DFT results

r2SCAN+rVV10 run on BPSG dielectric containing three boron and two phosphorus atoms per 14 silicon atoms (represented by Si₂₈B₆P₄O₇₅), reaction P=O + H2 → P(H)-OH of one molecule with one P=O bond, at one 1.46 Å bond picked for a low transition state, with the attacked P bonded to O at 1.46, O at 1.55, O at 1.57 and O at 1.57 Å, and the double bond's O to 1 P, at the transition state (remark: the glass is a bond-switching model; the highest of 2 saddles; a higher saddle may lie on the way) finished: Bader charge on P at the site of attack = 3.59 e, q_Bader(double-bond O) = -1.42 e, Bader charge q of the attacking H from the incoming molecule = -0.50 e, Bader charge of the transferred hydrogen = 0.67 e